## barium tin oxide (BaSn3O4) (P-3, #147)
r²SCAN results
heat of formation: -1.69 eV/atom

## Ba24Cr7O48Se (Cm, #8)
r²SCAN results
modulus of rigidity: 15 GPa
elastic modulus: 41 GPa